At the RPA@r2SCAN level, PdVS₂ in P6̄m2, hexagonal shows a heat of formation of -0.8 eV per atom.
At the DFT-PBEsol level, LiMg2AlSe4 in I-4 shows a low-frequency dielectric constant of 7.
At the BEEF-vdW level, Fe₂S₃ in R3̄, rhombohedral shows a density of states within about 0.2 eV of the Fermi energy of 0.873 states/eV per atom, a spin polarization near EF of -75.30 % and a maximum site-projected spin moment of 1.051 μB.
According to DFT-r2SCAN, Ga3Cu3SeS5 in P31m has a heat of formation of -0.5 eV per atom.
At the MACE-MPA-0 (machine-learned potential) level, ZnAg₂SiO₄ in C2/m, monoclinic shows a bulk modulus B of 135 GPa.
At the DFT-r2SCAN level, Sc4Te3Se in Fm-3m shows a volume per atom of 24 Å³/atom.
According to DFT-r2SCAN, Fe2Ir5Si in Pbam (remark: not the ground state) has a density of states within about 0.4 eV of the Fermi energy of 0.585 states/eV per atom, a spin polarization near EF of 5.33 %, a G_VRH of 104.0 GPa, an aggregate Young's modulus Y (VRH) of 278.2 GPa, a maximum site-projected spin moment of 3.433 μB and an isotropic Poisson ratio (VRH) of 0.338.
According to DD-PBE0, SeO₃ in Cmcm, orthorhombic has a theoretical Eg^dir of 7.117 eV.
At the DFT-PBEsol level, In2Ga3P2Sb3 in R3m shows a heat of formation of -0.1 eV per atom.
According to PET-OMAD-S (machine-learned potential), Ga₂InLu₂N₅ in I4mm, tetragonal has a wavenumber of the lowest-lying optical phonon at the Brillouin zone centre (negative if imaginary) of -215.5 cm-1.
According to PET-MAD-S 1.6 (machine-learned potential), Nb3Ru4In in R-3m has a single-crystal elastic constant C44 of 20.48 GPa, an isotropic Poisson ratio (VRH) of 0.429, an isotropic aggregate VP of 4.605 km s⁻¹, a polycrystalline shear wave velocity of 1.621 km s⁻¹ and a Debye characteristic temperature from elastic data of 217.1 K.
According to DFT (LDA), ZnBr₃ in C2, monoclinic has a direction-averaged hole mass mh (harmonic mean) of 1.768 mₑ.
According to DFT-PBEsol, Hg2Be5S7 in I-4m2 has a direction-averaged hole mass mh (harmonic mean) of 0.566 mₑ.
According to r2SCAN+D3(BJ), AlCuSe₂ in R3m, rhombohedral (remark: doubtful: it includes the strain energy of another functional's geometry) has a heat of formation of -0.6 eV per atom.
According to DFT-r2SCAN, SnCu₄Sr in F4̄3m, cubic has a heat of formation of -0.1 eV per atom.
Experimentally, In0.6Al0.4N (alloy, P63mc) has an optical gap of 2.3 eV (film, 298 K, apparent gap, high residual carrier concentration, optical transmittance). At the DFT-HSE06 level, ordered In₀.₆Al₀.₄N in R3̄m, rhombohedral shows a theoretical band gap of 2.5 eV.